First-principles data

| crystal | symmetry | method | remark | polycrystalline shear wave velocity [km s⁻¹] | Debye temperature ΘD from the average sound velocity [K] |
|---|---|---|---|---|---|
| Mn1 Ru3 V2 | P4/mmm | PBEsol | not the ground state | 3.313 | 467.3 |
| Mg1 Mn1 Pd6 | I4mm | PBEsol | - | 2.400 | 328.1 |
| Al1 Au4 Mg1 Pd6 | Amm2 | PET-OMat-S (machine-learned potential) | - | 1.588 | 211.6 |
| Au4GeO4 | P42/n | PBEsol | doubtful: two programs disagree under PBEsol | 0.836 | 113.5 |
| Ag1 Cu1 Pt6 Zn1 | Fmm2 | MACE-MPA-0 (machine-learned potential) | - | 1.918 | 259.1 |
| Ge1 Ni2 Pd2 Ru4 Si7 | Cm | PET-OMat-S (machine-learned potential) | - | 3.259 | 451.5 |
| Co4 Ni5 | I4/mmm | PBEsol | - | 3.555 | 540.8 |
| Ge8 Nb1 Ni4 Ta1 Zr2 | I4mm | PET-OMat-S (machine-learned potential) | - | 2.846 | 377.5 |
| Hg1 Mg1 S1 Te3 Zn2 | Amm2 | PET-MAD-S 1.6 (machine-learned potential) | - | 1.789 | 194.4 |
| In2AlGaSe4 | P1 | PET-OMat-S (machine-learned potential) | - | 1.294 | 138.1 |
| Cr1 Fe10 Pd4 V1 | Cmmm | PET-OMat-S (machine-learned potential) | doubtful: it relaxed to a cell whose proportions differ from the given one's by over 8% | 1.772 | 255.7 |
| Co2 Ge3 La2 Pb1 Si2 | C2 | MACE-MPA-0 (machine-learned potential) | - | 2.378 | 293.7 |
| La1 Pt2 Y1 | Amm2 | PBEsol | - | 1.668 | 196.9 |
| In3 Pd2 Pt1 U3 | P-6 | MACE-MPA-0 (machine-learned potential) | - | 1.591 | 190.6 |
| Ag7 Pd1 Pt1 | P-6 | PET-OMAD-S (machine-learned potential) | - | 1.647 | 218.4 |
| Sc4Zr3TiCo8 | Pm-3m | SevenNet-0 (machine-learned potential) | - | 1.932 | 261.7 |
| La3 Si4 Y1 | Amm2 | r2SCAN | - | 3.144 | 354.4 |
| ordered Ta0.5Nb0.5Mo | Cmm2 | PBEsol | - | 2.704 | 355.9 |
| Au1 Cu1 Pd7 | Cm | PET-OMAD-S (machine-learned potential) | - | 1.883 | 259.9 |
| Co1 Ir1 P2 Sb2 | Pc | PET-OMat-S+D3(BJ) (machine-learned potential) | - | 3.149 | 403.0 |
| CrTiCN | P4mm | PBEsol | - | 5.417 | 861.1 |
| Al1 Ga1 N4 Sc2 | C2/m | PBEsol | - | 5.150 | 790.4 |
| Cd3 Hg2 S2 Te8 Zn5 | P1 | Stillinger-Weber (force field) | - | 1.916 | 208.0 |
| Fe5 Ge1 Si2 | I4/mmm | MACE-MPA-0 (machine-learned potential) | - | 3.747 | 558.5 |